Simulation summary

DFT-PBEsol run on LaIrCuZn (R3m, #160) finished: bulk modulus = 92 GPa
DFT-r2SCAN run on ScIn2AlN4 (Cmmm, #65), -1% [001] uniaxial strain finished: energy relative to the unstrained cell = 1.274 meV/atom, uniaxial stress, positive in tension = -3.407 GPa
DFT-r2SCAN run on Pb5GeTe6 (C2/m, #12) finished: density = 7.736 g/cm³, mean distance to the nearest neighbour = 3.142 Å, lattice constant a = 7.904 Å, lattice constant b = 13.67 Å, lattice constant c = 7.897 Å, β of the conventional cell = 109.4 °
vdW-DF run on NaGeAs (R3m, #160), same cell size and shape as NaGeP finished: computed smallest direct gap = 1.137 eV
DFT-PBEsol run on CaCo2SiSb (I4mm, #107), (001)-plane biaxial strain: +1.2% finished: lowest optical phonon at the zone centre (negative if imaginary) = 141.6 cm⁻¹
DFT (LDA) run on BiTeS (C2/m, #12), +1.2% [010] uniaxial strain finished: volume = 29.3 Å³/atom
DFT-PBEsol run on L12 CrPt3 (Pm-3m), +1.5% biaxial strain in the (001) plane (remark: without LO-TO splitting) finished: top optical phonon = 204 cm-1
vdW-DF run on VW2NbSi4 (Pmm2, #25) finished: computed band gap = 0.00 eV